The vacancy–F complex (VC–FC) in 4H-silicon carbide (ground-state configuration in each charge state) was studied in HSE06 (remark: its two charges lie on unlike sites or axes; a charge isn't stable at this strain; not checked against measurements), where its ε(+1/0) − E_VBM at ΔV/V = -1.5% (hydrostatic) equals 2.241 eV, its thermodynamic transition level ε(+1/0) relative to the valence band maximum under -2% biaxial strain in the (001) plane equals 2.549 eV and its CTL (+1/0) from the valence band edge at -1% strain, [100] uniaxial loading, most favourable orientation equals 2.336 eV.

A C atom (in C2H3O2; bonded to 3 H and C) of reacted acetic acid (split into C2H3O2 (on La) and H (on O)) on clean hexagonal La2O3(0001) (surface concentration Γ = 0.83 nm⁻²) was studied in r²SCAN ΔSCF on r²SCAN+rVV10 geometries (remark: not checked against measurements; other products may be lower; a little less sure, as it converged slowly), where its C 1s binding energy shift relative to C bonded to 3 H and C in gas-phase AcOH equals -1.42 eV and its core-hole screening contribution to the C 1s binding energy shift with respect to C bound to 3 H and another C in gaseous AcOH equals -1.30 eV.

a single Ru adatom on Mo(110) under 1.5% of biaxial tension was studied in transition-state theory on RPBE with r²SCAN+rVV10's prefactor (remark: not checked against measurements), where its hopping rate per path in the easiest direction at 25 °C equals 9.7 s⁻¹, its hopping rate per path in the easiest direction at 100 °C equals 1800 s⁻¹, its hopping rate per path in the easiest direction at 250 °C equals 680000 s⁻¹ and its hopping rate per path in the easiest direction at 400 °C equals 1.8e+07 s⁻¹.

Within r2SCAN, the Si–Si complex (SiHf–SiHf) in ferroelectric orthorhombic hafnia (charge 0, C1 symmetry, local vibrational mode: the highest of 2 found about its light atoms, mostly of atoms other than the defect's Si and Si) (remark: its lab check passed, but had no case like this) is found to have a wave number within the harmonic approximation of 838 cm^-1, a harmonic wavenumber for a supercell of 96 lattice sites of 843 cm^-1, a harmonic LVM frequency (²⁸Si → ³⁰Si at both defect Si atoms) of 837 cm^-1 and a harmonic vibrational frequency with ¹⁸O substituted for ¹⁶O at an O site 1.72 Å from the defect Si atom of 812 cm^-1.

Within r²SCAN+rVV10, the etch step (*Si)2SiCl2 + Cl(g) → (*Si)SiCl3 + *Si• (Cl• breaking the Si-Si back bond; once the site has reacted with 1 Cl2) on Si(100)-(2×1), with one Cl on each dimer atom (1.18 nm² cell) (remark: includes the strain of a crowded layer; the saddle may be that of another motion; without the halogen atom's spin-orbit coupling) is found to have a ZPE correction to the transition-state energy (vs. separated reactants) of 0.01 eV.

Within HISS, a single oxygen vacancy with an added NH unit near the amorphous Al2O3/amorphous In3GaZn2O8 heterointerface (0.4 Å from interface 1 on the amorphous In3GaZn2O8 side) (remark: one site in one model; a metastable level in HSE06; the glass itself may hold the carrier; includes a wider rearrangement of the stack; the same calculation in HSE06 missed its lab check) is found to have a Fermi level above the amorphous In3GaZn2O8 VBM at which charge states +3 and +2 have equal formation energy of 2.56 eV.

gaseous SnMe3(OiPr)⁻ (doublet, anion of: isopropoxotrimethyltin) was studied in ωB97X-D3(BJ) (remark: the ion is at best metastable), where its vibrational zero-point energy equals 5.502 eV.

Within r2SCAN, Yb-substituted AlN in the layered hexagonal phase, kept flat, with Yb at 33.3% cation-site occupancy (relaxed lattice parameters and positions (zero stress), one Al32Yb16N48 SQS, no configurational averaging) (remark: not checked against measurements) is found to have a lattice parameter a of 3.500 angstrom and a lattice constant c of 4.486 angstrom.

The reaction NH3 → NH2* + H* (dissociative adsorption) on clean (0001) surface of the α polymorph of Al2O3 (1.37 nm² surface cell) was studied in HSE06-D3(BJ)//r²SCAN+rVV10 (remark: not checked against measurements), where its adsorption energy of the reactant before it reacts (negative values mean binding) equals -1.83 eV, its reaction energy from separated reactants to product equals -0.99 eV and its reaction energy relative to the separated reactants, product at the best site found equals -1.18 eV.

Within ωB97M-V/SMD//B3LYP-D4, aqueous-phase scission of the zirconium–oxygen bond in Zr(OH)3-OZr(OH)3 (a molecular model for ZrO2) by H3PO4 (microsolvated by 3 extra waters, 1 mol/L etchant, metal binds the entering ligand first) (remark: this method missed its lab check; the metal has fewer neighbors than in many solids, so may react far more easily than its film; the metal may hold too few waters; ωB97M-V's barriers on metals are below measured ones; forms with a further bridge, which can be much lower, were left out) is found to have a gas-phase electronic energy component of the Gibbs free energy of activation at 25 °C of 3.6 kJ/mol, an implicit-solvent correction to the activation free energy at 25 °C of 61.3 kJ/mol, a zero-point energy contribution to the Gibbs free energy of activation at 25 °C of 0.7 kJ/mol, a thermal enthalpy contribution to the Gibbs free energy of activation at 25 °C of -9.8 kJ/mol and a −TΔS contribution to ΔG‡ at 25 °C of 19.6 kJ/mol.

Within r2SCAN, an O atom (of a hydroxyl; neighbours Zn at 2.01 Å (which has 5 O), Zn at 2.05 Å (4 O), Zn at 2.12 Å (5 O); H at 0.976 Å; 0.98 Å from the defect) at an O vacancy holding two H (charge +2; as one H on metal and a hydroxyl; the missing O was bonded to 4 Zn; nearest metals Zn at 2.0 Å, Zn at 2.3 Å, Zn at 2.3 Å, Zn at 2.3 Å and Zn at 3.5 Å) in amorphous oxide with a metal composition of In:Ga:Zn = 1:1:4 (remark: not checked against measurements; a learned potential made the glass; without the cell's charged background, about 0.2 eV higher per unit of positive charge; with the core hole its sign may differ) is found to have an O 1s XPS binding energy shift (initial-state approximation) referenced to the mean of all O sites in the defect-free film of 0.97 eV and an initial-state ΔBE(O 1s) vs. the same atom without the defect of 1.31 eV.

polar o-ZrO2 with 3.12% of the cations replaced by Ba and 1.56% of the O sites left vacant as compensation ((111) film, biaxial strain ε = +2%, one quasi-random cation arrangement in a Zr31BaO63 cell) was studied in r2SCAN (remark: not checked against measurements), where its lattice parameter a equals 5.356 angstrom, its cell parameter b equals 5.117 angstrom and its lattice constant c equals 5.155 angstrom.

A Ga atom (neighbours O at 1.80, 1.82 and 1.85 Å; nearest metal In at 2.99 Å; 2.03 Å from the defect) at an O vacancy (charge +1; the missing O was bonded to 3 In and 1 Ga; nearest metals In at 1.7 Å, Ga at 2.0 Å, In at 2.5 Å, In at 2.5 Å and Zn at 3.3 Å) in low-density amorphous InGaZnO4 (5.53 g/cm³) was studied in LAK on r²SCAN geometries (remark: a learned potential made the glass; this form is never the stable one in HSE06), where its integrated s spin density within the atom's PAW sphere equals 0.035 electrons, its np↑ − np↓ within the atomic PAW sphere equals 0.061 electrons and its l = 2 spin population in the atom's PAW augmentation sphere equals 0.015 electrons.

Zr migration by the vacancy mechanism in NiAl in Pm-3m (on Al's site, paired with a vacancy of Al) was studied in optB86b-vdW on r²SCAN geometries (remark: the same calculation in r2SCAN missed its lab check; an upper bound), where its diffusion activation energy at constant vacancy concentration equals 1.49 eV.

As-doped Ge (Fd-3m, 3.4×10²⁰ cm⁻³, 0.781 at.% substitutional As) (periodic dopants in the neutral charge state, undoped r2SCAN lattice vectors, spin-orbit effects omitted, bottom of the conduction band taken at L) was studied in LAK on r²SCAN geometries (remark: the same calculation in HSE06 missed its lab check; the sampled k-points may miss some valleys), where its absorption-edge upshift ΔE (undoped host + jellium, same electron concentration n) equals 0.256 eV, its electron optical effective mass (undoped host, same electron concentration, jellium background) equals 0.158 m_e and its unscreened plasma frequency of the undoped host with the same number of electrons in a jellium background equals 1.73 eV.

The reaction Si-H + H2 → Si-H + H2 of one molecule with one Si-H bond in amorphous silicon nitride with 20 at.% incorporated H (SiN:H, simulated as Si44N62H26) (local environment of one 1.47 Å bond selected for low product-state energy: target Si linked to 1 H and 3 N, outgoing H to 1 Si) was studied in transition-state theory on r²SCAN+rVV10 (remark: not checked against measurements; the glass is a bond-switching model; other bonds change too; no tunnelling or back reaction), where its lg A at 900 °C (prefactor A in s⁻¹, incl. ZPVE contribution) equals 9.5.